Simulation summary

HSE03 run on trigonal IrAg2CuAl4 (P3m1), neutral Ag_Al defect (next to 3 Ir), 32-atom simulation cell finished: density of states within about 0.4 eV of the Fermi level = 0.232 states/eV per atom
r2SCAN+rVV10+SOC run on LaCu3Ga4 (P4/mmm), neutral Ga-on-Cu antisite (8-fold site), 32-atom cell finished: density of states within about 0.4 eV of the Fermi level = 0.423 states/eV per atom